r²SCAN gives BaYAgS3 [Cmcm] a centroid of the occupied S 3p PDOS (E_VBM = 0) of -2.19 eV.